Relaxed structures from a DFT study of these cases:
- N on O's site with added H near the interface of amorphous HfO2 on amorphous In3GaZn2O8
- N on O's site near the interface of amorphous HfO2 on amorphous In3GaZn2O8

They can include metastable forms and reference structures, such as a clean host or a free molecule. Learned potentials proposed many of the starting structures, and made any amorphous part.

A periodic cell (Ga10HHf40In30NO159Zn20, charge +3, net moment 1 μB), relaxed in r2SCAN:
261
Lattice="11 0 0 0 11 0 0 0 26.6804" pbc="T T T"
O 4.361 5.738 0.324
In 1.725 9.242 0.264
O 5.076 10.998 0.501
Ga 0.836 4.075 0.741
O 3.48 8.26 0.719
In 9.627 1.825 0.933
O 10.501 5.381 0.899
Zn 5.045 1.863 1.068
O 0.411 7.769 1.126
O 7.002 5.296 1.415
Zn 6.901 7.381 1.417
O 7.406 9.649 1.478
O 8.851 7.333 1.588
In 9.608 9.381 1.773
O 0.586 2.603 1.915
O 0.691 10.204 1.897
In 1.878 0.943 1.967
O 1.943 5.058 1.962
In 4.854 9.508 1.954
In 3.644 6.512 2.095
Zn 7.202 0.412 2.26
In 8.879 5.245 2.319
O 9.227 0.397 2.446
O 3.566 2.144 2.426
Zn 5.886 4.118 2.408
Ga 0.727 6.442 2.412
O 6.418 2.274 2.457
O 9.149 3.188 2.752
O 5.377 7.609 2.754
O 3.114 10.402 2.937
Zn 3.006 3.8 3.254
O 2.105 7.324 3.322
O 4.584 5.02 3.459
O 5.754 10.71 3.544
O 10.5 5.887 3.662
In 1.522 9.239 3.691
Zn 4.208 0.854 3.845
Zn 7.722 2.453 3.894
O 10.254 9.072 3.887
In 10.978 3.362 3.979
O 7.891 5.609 4.235
O 0.678 1.251 4.271
In 9.928 0.116 4.462
In 5.742 6.574 4.63
In 9.212 7.361 4.618
O 1.832 3.946 4.751
O 7.976 0.673 4.853
O 7.261 8.074 4.902
In 6.602 9.921 5.298
O 3.481 1.292 5.534
O 6.992 3.108 5.604
O 9.745 3.59 5.653
O 3.808 6.928 5.7
Ga 8.059 4.636 5.84
O 1.811 9.383 5.778
In 1.515 0.997 6.214
In 2.562 5.274 6.152
O 6.297 5.516 6.334
O 4.748 9.683 6.415
O 10.563 0.008 6.51
O 9.883 7.818 6.539
Ga 3.307 8.488 6.527
In 7.637 1.44 6.783
Zn 5.44 3.613 6.801
Ga 4.27 0.399 6.947
Zn 0.212 9.146 6.933
O 7.451 10.381 7.187
O 5.599 1.588 7.396
O 0.971 5.471 7.449
O 3.756 4.222 7.453
O 8.765 5.172 7.53
In 10.578 3.901 7.627
O 0.777 2.155 7.91
Ga 9.138 6.934 7.919
O 2.741 0.263 7.956
O 8.931 2.249 8.132
Zn 6.215 6.113 8.11
O 2.756 8.094 8.26
In 10.235 0.581 8.56
O 6.216 4.123 8.737
O 7.533 7.473 8.731
Zn 1.433 6.688 8.911
O 0.361 9.748 8.855
In 6.998 9.534 9.007
Zn 5.533 1.457 9.335
Zn 2.151 1.895 9.258
O 10.406 6.985 9.28
In 4.215 4.472 9.502
In 2.474 9.757 9.537
In 7.981 3.557 9.592
O 5.217 10.552 9.634
O 8.925 10.101 9.734
O 10.016 4.196 9.838
O 5.214 6.45 9.793
O 3.963 2.433 9.863
O 2.585 5.668 10.224
Ga 10.431 8.773 10.253
O 7.129 1.788 10.406
O 10.292 1.275 10.548
O 2.211 0.463 10.717
O 1.288 8.079 10.734
Ga 9.808 5.895 10.783
In 6.95 6.983 10.992
In 3.704 7.206 11.097
O 1.619 3.009 11.155
O 7.991 5.172 11.186
O 6.675 9.019 11.158
In 8.514 0.467 11.332
O 9.116 7.614 11.3
O 3.579 9.203 11.432
Ga 5.21 10.09 11.522
H 6.101 1.518 11.603
In 10.612 3.065 11.651
Zn 0.663 0.361 11.79
In 3.431 1.962 11.869
O 10.668 9.696 12.042
O 4.033 4.082 12.086
In 2.017 4.819 12.121
O 5.478 1.012 12.223
O 10.849 5.265 12.202
N 8.582 2.466 12.479
O 5.334 6.77 12.517
In 1.263 8.377 12.806
Zn 8.071 4.323 12.983
In 9.044 8.709 13.106
O 8.009 10.58 13.121
O 10.856 1.471 13.158
O 2.536 6.625 13.176
Ga 4.961 5.108 13.264
O 2.678 1.033 13.563
O 5.211 9.932 13.557
O 6.409 4.162 13.831
O 10.661 7.522 13.902
Zn 5.852 8.089 13.946
O 1.204 3.929 13.957
O 7.663 7.538 14.024
Hf 6.408 0.462 14.295
Zn 3.402 10.376 14.322
Hf 10.992 5.62 14.417
O 9.228 4.616 14.479
O 2.241 8.803 14.628
Zn 9.814 0.69 14.715
Hf 1.236 2.019 14.698
O 4.295 5.33 14.995
O 5.26 1.988 15.136
Hf 3.137 7.037 15.334
O 8.094 0.572 15.439
O 0.521 10.954 15.358
Zn 8.259 6.715 15.62
O 4.887 8.048 15.637
O 10.474 2.4 15.657
Hf 5.801 3.972 15.829
O 1.478 5.964 15.837
O 5.84 10.761 16.119
O 2.492 2.396 16.223
O 9.981 5.961 16.338
O 3.135 10.738 16.261
Hf 9.351 3.822 16.431
O 7.504 2.931 16.463
O 6.858 5.557 16.454
Hf 1.385 9.761 16.69
Hf 4.328 1.236 16.846
O 7.635 8.04 17.02
Hf 5.794 9.005 17.187
O 2.509 7.88 17.256
Hf 7.816 1.011 17.382
O 4.597 3.487 17.372
O 10.812 8.342 17.368
O 0.194 4.129 17.588
Hf 0.69 6.48 17.695
O 9.496 10.771 17.678
Hf 2.101 3.365 17.916
O 9.269 2.196 18.245
O 8.694 4.765 18.216
O 5.942 1.316 18.273
Hf 9.054 8.872 18.325
Hf 6.965 6.19 18.376
O 5.304 7.431 18.429
O 4.496 9.945 18.514
O 7.23 10.094 18.506
O 1.318 10.711 18.467
O 3.385 1.884 18.669
O 2.217 5.235 18.718
O 0.94 2.183 19.124
Hf 10.531 0.597 19.25
O 6.108 4.784 19.322
Hf 3.594 8.203 19.408
Hf 5.256 2.997 19.462
Hf 10.194 3.7 19.484
O 10.696 5.879 19.49
O 8.37 7.23 19.46
O 1.494 7.74 19.71
O 10.034 9.53 19.98
Hf 2.531 0.696 20.107
Hf 5.924 10.723 20.057
O 6.859 2.412 20.481
O 4.543 1.069 20.721
O 9.88 1.968 20.708
O 8.748 4.487 20.683
Hf 1.565 5.813 20.663
O 3.647 6.614 20.662
O 2.728 9.721 20.731
O 5.093 9.061 20.897
O 0.665 0.197 21.01
O 4.309 3.721 21.121
O 0.547 4.016 21.056
Hf 9.303 6.347 21.141
Hf 0.705 9.092 21.208
O 7.357 10.664 21.388
O 2.321 1.943 21.722
O 0.115 6.988 21.856
Hf 7.527 3.476 21.978
Hf 0.345 2.135 22.128
O 8.043 7.612 22.073
Hf 4.423 5.511 22.24
O 6.438 5.198 22.359
O 2.286 5.659 22.543
Hf 3.92 9.139 22.609
Hf 4.173 2.165 22.666
Hf 8.225 9.524 22.67
O 1.977 8.567 22.813
O 10.243 9.4 22.787
O 8.883 5.354 23.044
O 4.201 0.043 23.102
O 6.216 2.363 23.226
O 8.931 2.61 23.261
O 4.833 7.374 23.266
O 4.054 4.059 23.621
O 0.621 0.673 23.725
O 0.467 3.259 23.826
Hf 7.277 6.581 23.797
Hf 1.368 6.875 23.847
O 8.636 10.915 24.243
O 7.296 8.637 24.261
Hf 9.737 4.208 24.545
O 3.235 1.844 24.561
Hf 7.543 1.694 24.665
Hf 10.52 10.245 24.699
O 3.764 9.194 24.843
O 6.145 0.183 24.904
O 10.947 5.905 24.901
O 5.772 5.787 24.983
O 2.818 6.303 25.054
O 0.597 8.498 25.238
Hf 4.139 0.117 25.256
Hf 1.194 1.89 25.282
O 8.056 3.499 25.476
O 8.43 6.232 25.469
Hf 3.866 4.309 25.6
Hf 4.508 7.376 25.591
Hf 7.286 9.889 26.075
O 10.859 0.557 26.202
O 10.61 3.114 26.193
O 9.295 9.14 26.214
O 2.183 3.497 26.296
Zn 6.77 4.671 26.291
O 5.299 3.146 26.353
Hf 10.04 7.101 26.354
O 2.396 0.304 26.504
O 7.939 0.95 26.622
O 6.056 8.281 26.55

A periodic cell (Ga10HHf40In30NO159Zn20, charge +3, net moment 1 μB), relaxed in r2SCAN:
261
Lattice="11 0 0 0 11 0 0 0 26.6804" pbc="T T T"
O 7.893 0.925 0.021
O 4.344 5.716 0.328
In 1.713 9.245 0.281
O 5.058 0 0.53
Ga 0.836 4.075 0.749
O 3.462 8.242 0.724
O 10.499 5.383 0.914
In 9.625 1.824 0.958
Zn 5.01 1.881 1.059
O 0.38 7.779 1.14
O 6.983 5.309 1.432
Zn 6.904 7.4 1.453
O 7.426 9.602 1.484
O 8.842 7.327 1.611
In 9.643 9.368 1.801
O 0.558 2.611 1.922
O 0.709 10.193 1.938
In 1.85 0.945 2.035
O 1.925 5.032 2.01
In 4.814 9.489 1.961
Zn 7.189 0.424 2.131
In 3.646 6.481 2.105
In 8.866 5.241 2.335
O 3.541 2.162 2.4
Zn 5.904 4.11 2.44
Ga 0.721 6.447 2.417
O 9.201 0.378 2.471
O 6.377 2.254 2.511
O 9.105 3.178 2.77
O 5.369 7.598 2.768
O 3.124 10.405 2.978
Zn 3.003 3.781 3.318
O 2.113 7.317 3.307
O 4.582 4.999 3.482
O 5.809 10.705 3.484
O 10.496 5.881 3.672
Zn 4.288 0.881 3.779
In 1.556 9.223 3.765
Zn 7.709 2.372 3.95
O 10.272 9.074 3.907
In 10.964 3.402 3.964
O 0.671 1.279 4.237
O 7.873 5.602 4.243
In 9.941 0.114 4.516
In 5.755 6.55 4.655
In 9.231 7.362 4.669
O 1.839 3.863 4.846
O 7.261 8.05 4.917
O 8.003 0.675 4.953
In 6.632 9.926 5.276
O 3.504 1.399 5.413
O 7.056 3.062 5.686
O 9.792 3.649 5.656
O 3.865 6.88 5.747
Ga 8.104 4.615 5.831
O 1.867 9.184 5.83
In 1.531 1.331 6.187
In 2.618 5.239 6.21
O 4.73 9.725 6.31
O 6.272 5.424 6.358
O 10.69 0.089 6.524
O 9.896 7.963 6.54
Ga 3.399 8.439 6.593
Ga 4.235 0.443 6.808
Zn 5.504 3.566 6.822
In 7.629 1.386 6.975
Zn 0.297 9.214 6.967
O 7.436 10.319 7.168
O 5.544 1.588 7.385
O 8.777 5.353 7.424
O 3.837 4.174 7.488
O 1.021 5.537 7.458
In 10.54 4.013 7.675
O 2.716 0.41 7.821
O 0.826 2.318 7.933
Ga 9.118 7.104 7.918
O 9.055 2.325 8.102
Zn 6.472 6.014 8.155
O 2.986 8.103 8.417
In 10.328 0.595 8.576
O 7.525 7.58 8.745
O 6.363 4.027 8.779
O 0.537 9.768 8.872
Zn 1.378 6.671 8.984
In 7.023 9.709 9.077
Zn 2.114 2.071 9.349
O 10.374 7.029 9.264
Zn 5.381 1.288 9.388
In 2.638 9.988 9.424
O 7.234 0.987 9.612
In 4.373 4.439 9.551
O 4.859 10.377 9.62
O 9.096 10.011 9.726
In 8.026 3.317 9.754
O 10.04 4.267 9.806
O 5.353 6.384 9.765
O 3.994 2.443 9.899
O 2.703 5.628 10.168
Ga 10.534 8.784 10.264
O 10.341 1.247 10.548
In 3.731 7.413 10.527
O 2.24 0.538 10.724
O 1.294 7.858 10.71
Ga 9.792 5.934 10.784
In 7.002 7.104 11.043
O 6.617 9.146 11.13
O 1.656 3.034 11.158
O 7.998 5.288 11.204
In 8.446 0.47 11.254
O 9.162 7.677 11.34
In 10.626 3.07 11.6
O 3.462 9.141 11.595
Ga 5.094 10.128 11.591
Zn 0.702 0.383 11.835
N 8.359 2.615 11.793
In 3.518 1.929 11.925
O 4.072 4.072 12.12
In 2.051 4.866 12.057
O 10.867 9.657 12.064
O 5.441 0.934 12.249
O 10.865 5.252 12.184
O 5.317 6.864 12.477
In 1.446 8.331 12.756
Zn 8.257 4.26 12.887
O 10.812 1.54 13.14
In 9.193 8.751 13.143
O 8.118 10.631 13.116
H 6.074 3.264 13.198
Ga 4.882 5.266 13.208
O 2.352 6.476 13.424
O 2.628 0.99 13.572
O 6.388 4.075 13.63
O 5.199 9.857 13.629
O 1.236 3.906 13.936
O 10.76 7.54 13.924
O 7.72 7.631 14.03
Zn 5.873 8.054 13.982
Hf 6.375 0.419 14.207
Zn 3.394 10.36 14.348
O 9.261 4.65 14.435
Hf 0.105 5.64 14.399
Zn 9.764 0.701 14.645
Hf 1.206 2.031 14.673
O 2.262 8.778 14.699
O 4.39 5.34 14.98
O 5.284 2.022 15.078
O 0.46 10.937 15.344
O 8.051 0.601 15.412
Hf 3.121 7.015 15.399
Zn 8.321 6.745 15.584
O 10.453 2.401 15.665
O 4.891 8.007 15.674
Hf 5.783 3.967 15.848
O 1.528 5.864 15.952
O 5.804 10.782 16.114
O 2.486 2.42 16.207
O 10.016 5.969 16.314
O 3.099 10.764 16.285
O 7.507 2.949 16.448
Hf 9.348 3.856 16.388
O 6.898 5.548 16.382
Hf 1.345 9.765 16.656
Hf 4.316 1.254 16.812
O 7.62 8.027 17.021
Hf 5.779 9.02 17.183
Hf 7.796 1.005 17.349
O 4.628 3.491 17.35
O 2.499 7.868 17.313
O 10.793 8.335 17.373
O 0.137 4.11 17.614
Hf 0.663 6.475 17.72
O 9.473 10.754 17.666
Hf 2.032 3.353 17.905
O 8.668 4.747 18.205
O 5.925 1.324 18.262
O 9.23 2.162 18.278
Hf 6.959 6.193 18.328
Hf 9.032 8.866 18.32
O 5.293 7.426 18.427
O 4.476 9.933 18.526
O 7.21 10.092 18.506
O 1.285 10.703 18.46
O 3.369 1.902 18.649
O 2.187 5.194 18.753
O 0.908 2.163 19.132
Hf 10.496 0.579 19.249
O 6.102 4.775 19.273
Hf 3.561 8.185 19.381
Hf 5.244 2.994 19.456
Hf 10.14 3.671 19.492
O 10.658 5.856 19.505
O 8.344 7.211 19.455
O 1.453 7.714 19.725
O 10.005 9.519 19.987
Hf 2.511 0.68 20.073
Hf 5.907 10.715 20.055
O 6.825 2.407 20.505
O 4.517 1.056 20.711
O 9.854 1.945 20.735
O 8.716 4.474 20.703
Hf 1.531 5.789 20.674
O 3.619 6.609 20.662
O 2.708 9.702 20.718
O 5.085 9.061 20.911
O 0.654 0.182 21.008
O 4.301 3.715 21.12
O 0.513 3.995 21.067
Hf 9.273 6.336 21.139
Hf 0.686 9.081 21.205
O 7.342 10.664 21.395
O 2.311 1.927 21.708
O 0.081 6.975 21.875
Hf 7.501 3.466 21.996
Hf 0.343 2.119 22.121
O 8.025 7.611 22.084
Hf 4.398 5.505 22.23
O 6.414 5.192 22.364
O 2.264 5.646 22.55
Hf 3.905 9.131 22.598
Hf 4.151 2.151 22.657
Hf 8.203 9.525 22.676
O 1.957 8.558 22.813
O 10.217 9.407 22.799
O 4.186 0.034 23.111
O 8.852 5.34 23.068
O 6.19 2.354 23.259
O 8.881 2.599 23.302
O 4.812 7.364 23.273
O 4.032 4.05 23.614
O 0.612 0.659 23.743
O 0.44 3.237 23.832
Hf 7.256 6.569 23.795
Hf 1.348 6.87 23.846
O 7.27 8.627 24.269
O 8.602 10.907 24.287
O 3.219 1.838 24.566
Hf 9.723 4.186 24.554
Hf 7.5 1.702 24.701
Hf 10.505 10.238 24.708
O 6.126 0.17 24.93
O 10.927 5.896 24.904
O 3.752 9.186 24.852
O 5.754 5.777 24.99
O 2.804 6.297 25.059
O 0.584 8.49 25.249
Hf 4.119 0.108 25.265
Hf 1.181 1.879 25.297
O 8.06 3.48 25.54
O 8.401 6.236 25.489
Hf 3.865 4.29 25.592
Hf 4.486 7.366 25.592
Hf 7.282 9.857 26.055
O 10.833 0.55 26.221
O 10.607 3.11 26.207
O 9.287 9.124 26.224
O 5.314 3.124 26.325
O 2.176 3.498 26.299
Zn 6.77 4.691 26.303
Hf 10.026 7.091 26.352
O 2.378 0.298 26.516
O 6.043 8.275 26.572

A periodic cell (Ga10HHf40In30NO159Zn20, charge +4), relaxed in r2SCAN:
261
Lattice="11 0 0 0 11 0 0 0 26.6804" pbc="T T T"
O 7.891 0.923 0.041
O 4.351 5.732 0.336
In 1.704 9.247 0.265
O 5.054 0.023 0.533
Ga 0.836 4.086 0.749
O 3.454 8.253 0.722
O 10.489 5.392 0.919
In 9.637 1.831 0.964
Zn 4.996 1.899 1.065
O 0.361 7.799 1.152
O 6.999 5.34 1.435
Zn 6.911 7.429 1.466
O 7.409 9.6 1.49
O 8.836 7.34 1.633
In 9.642 9.38 1.791
O 0.564 2.62 1.932
In 4.801 9.502 1.948
O 0.699 10.223 1.917
In 1.868 0.963 1.985
O 1.928 5.059 1.989
Zn 7.17 0.446 2.082
In 3.642 6.503 2.108
O 3.547 2.176 2.416
Zn 5.896 4.127 2.402
In 8.873 5.239 2.359
Ga 0.717 6.457 2.421
O 9.177 0.381 2.465
O 6.397 2.276 2.499
O 9.113 3.179 2.802
O 5.369 7.618 2.761
O 3.117 10.426 2.957
Zn 3.005 3.809 3.3
O 2.103 7.344 3.304
O 4.598 5.013 3.469
O 5.797 10.737 3.457
O 10.489 5.903 3.676
In 1.522 9.254 3.715
Zn 4.253 0.878 3.807
O 10.249 9.089 3.901
Zn 7.683 2.397 3.969
In 10.978 3.382 3.993
O 0.655 1.272 4.264
O 7.88 5.596 4.28
In 9.909 0.125 4.508
In 5.757 6.556 4.65
In 9.222 7.375 4.663
O 1.839 3.947 4.804
O 7.257 8.067 4.888
O 7.975 0.694 4.957
In 6.614 9.937 5.25
O 3.493 1.386 5.457
O 7.064 3.076 5.734
O 9.806 3.654 5.689
O 3.842 6.914 5.682
O 1.832 9.33 5.772
Ga 8.118 4.624 5.879
In 1.523 1.138 6.204
In 2.619 5.271 6.199
O 4.718 9.738 6.274
O 6.278 5.469 6.386
O 10.617 0.046 6.528
Ga 3.344 8.482 6.507
O 9.909 7.879 6.556
Ga 4.246 0.437 6.852
Zn 5.51 3.595 6.853
In 7.637 1.367 6.992
Zn 0.279 9.175 6.961
O 7.41 10.301 7.159
O 5.549 1.604 7.419
O 3.842 4.226 7.492
O 8.787 5.265 7.521
O 1.059 5.503 7.52
In 10.596 3.967 7.689
O 2.734 0.335 7.876
O 0.835 2.24 7.926
Ga 9.143 7.027 7.949
O 9.043 2.305 8.156
Zn 6.329 6.098 8.174
O 2.852 8.087 8.256
In 10.36 0.589 8.585
O 6.298 4.076 8.788
O 7.543 7.544 8.765
O 0.522 9.763 8.849
Zn 1.479 6.734 8.989
In 7.017 9.673 9.069
Zn 2.155 1.928 9.316
O 10.428 7.003 9.284
Zn 5.39 1.286 9.408
In 2.657 9.806 9.485
O 7.203 0.899 9.6
In 4.309 4.46 9.572
O 4.887 10.367 9.602
In 8.026 3.483 9.687
O 9.098 10.011 9.724
O 10.065 4.235 9.843
O 5.299 6.422 9.841
O 3.993 2.425 9.875
O 2.658 5.649 10.248
Ga 10.548 8.804 10.255
O 10.403 1.222 10.575
O 2.275 0.456 10.705
O 1.323 7.985 10.694
Ga 9.852 5.941 10.81
In 7.036 7.094 11.026
In 3.785 7.197 11.109
O 6.648 9.125 11.144
In 8.508 0.474 11.218
O 1.672 2.954 11.193
O 8.06 5.294 11.216
O 9.203 7.688 11.337
In 10.618 3.056 11.593
O 3.512 9.149 11.616
Ga 5.131 10.122 11.575
N 8.091 2.608 11.678
Zn 0.792 0.428 11.899
In 3.559 1.921 11.924
H 7.094 2.455 11.895
O 4.096 4.069 12.07
In 2.063 4.778 12.134
O 10.869 9.71 12.092
O 5.444 0.908 12.209
O 10.884 5.209 12.197
O 5.416 6.775 12.536
In 1.388 8.343 12.784
Zn 8.121 4.229 12.912
O 10.758 1.569 13.148
In 9.19 8.784 13.137
O 8.137 10.681 13.078
Ga 5.027 5.104 13.248
O 2.601 6.581 13.197
O 2.534 0.936 13.495
O 5.215 9.861 13.649
O 6.447 4.098 13.787
O 10.748 7.477 13.869
O 1.242 3.897 13.968
O 7.744 7.666 14.036
Zn 5.894 8.054 13.992
Hf 6.362 0.426 14.244
Zn 3.386 10.347 14.33
O 9.245 4.528 14.409
Hf 0.015 5.573 14.412
Zn 9.737 0.691 14.641
Hf 1.196 1.991 14.71
O 2.244 8.763 14.685
O 4.344 5.295 14.981
O 5.197 1.937 15.077
O 8.058 0.454 15.423
Hf 3.153 6.989 15.353
O 0.462 10.96 15.357
O 10.399 2.412 15.639
Zn 8.292 6.735 15.575
O 4.907 7.981 15.662
Hf 5.814 3.904 15.774
O 1.502 5.908 15.856
O 2.455 2.386 16.215
O 5.827 10.757 16.161
O 9.983 5.936 16.258
O 3.094 10.745 16.26
O 7.471 2.81 16.402
O 6.986 5.437 16.38
Hf 9.239 3.861 16.465
Hf 1.359 9.737 16.671
Hf 4.338 1.205 16.848
O 7.641 7.952 17.039
Hf 5.807 8.946 17.203
O 4.648 3.412 17.342
O 2.506 7.846 17.285
Hf 7.79 0.929 17.35
O 10.801 8.3 17.36
O 0.145 4.1 17.577
Hf 0.675 6.448 17.684
O 9.484 10.707 17.675
Hf 2.037 3.329 17.914
O 9.261 2.119 18.224
O 5.941 1.27 18.316
O 8.639 4.675 18.252
Hf 7.056 6.069 18.34
Hf 9.046 8.823 18.336
O 5.312 7.379 18.423
O 4.485 9.9 18.515
O 7.223 10.029 18.512
O 1.298 10.677 18.461
O 3.365 1.872 18.666
O 2.191 5.192 18.718
O 0.906 2.144 19.122
Hf 10.501 0.567 19.242
O 6.021 4.791 19.324
Hf 5.229 2.981 19.446
Hf 3.592 8.148 19.371
Hf 10.101 3.68 19.456
O 10.686 5.866 19.499
O 8.349 7.196 19.485
O 1.479 7.712 19.722
O 10.022 9.488 19.993
Hf 5.904 10.682 20.044
Hf 2.516 0.663 20.09
O 6.844 2.455 20.496
O 4.538 1.046 20.722
O 9.843 1.944 20.709
O 8.74 4.487 20.743
Hf 1.537 5.78 20.656
O 3.621 6.577 20.655
O 2.723 9.693 20.727
O 5.089 9.031 20.911
O 0.652 0.178 21.005
O 0.514 3.987 21.043
O 4.289 3.693 21.13
Hf 9.294 6.352 21.142
Hf 0.704 9.071 21.199
O 7.349 10.672 21.377
O 2.311 1.917 21.714
O 0.102 6.977 21.88
Hf 7.502 3.488 22.011
Hf 0.336 2.128 22.095
O 8.039 7.619 22.095
Hf 4.397 5.49 22.22
O 6.414 5.2 22.375
O 2.265 5.634 22.548
Hf 3.909 9.126 22.597
Hf 4.152 2.147 22.656
Hf 8.208 9.536 22.665
O 1.964 8.556 22.825
O 10.219 9.412 22.799
O 4.194 0.028 23.115
O 8.848 5.351 23.087
O 6.199 2.354 23.26
O 8.884 2.604 23.307
O 4.812 7.358 23.279
O 4.041 4.045 23.623
O 0.609 0.664 23.736
O 0.438 3.24 23.821
Hf 7.249 6.585 23.789
Hf 1.352 6.861 23.834
O 7.258 8.646 24.26
O 8.599 10.912 24.291
O 3.22 1.837 24.568
Hf 9.73 4.184 24.552
Hf 7.503 1.711 24.702
Hf 10.507 10.244 24.698
O 6.127 0.182 24.938
O 10.926 5.898 24.907
O 3.749 9.188 24.858
O 5.756 5.783 24.997
O 2.806 6.29 25.064
O 0.576 8.489 25.249
Hf 4.118 0.111 25.261
Hf 1.18 1.889 25.281
O 8.39 6.262 25.497
O 8.065 3.482 25.55
Hf 3.864 4.303 25.595
Hf 4.482 7.37 25.589
Hf 7.285 9.855 26.035
O 10.832 0.564 26.216
O 10.612 3.12 26.211
O 9.283 9.131 26.23
O 2.18 3.496 26.305
Zn 6.787 4.717 26.301
Hf 10.029 7.093 26.347
O 5.321 3.155 26.351
O 2.378 0.301 26.515
O 6.044 8.284 26.572
